Computed values

compound  space group  case  functional  result
4H-RuBaO3  -  neutral Ba monovacancy (V_Ba), site 2a at 0 0 0, Ba-rich  r2SCAN meta-GGA  unrelaxed formation energy 6.89 eV; change of net moment 0.4 μB
cubic In2Ca6O  Fm-3m  (110) facet, outermost layer a half layer of Ca, subsurface 2 Ca  r2SCAN meta-GGA  work function 2.7 eV
rhombohedral Sn3CrSe6  R3  (10-11) facet, outermost layer Sn, subsurface Se  r²SCAN+rVV10  work function 4.9 eV
NiAs-type VP  -  (10-10) facet, outermost layer P, subsurface 2 V  r2SCAN meta-GGA  tensile surface stress averaged over directions 0.4 N/m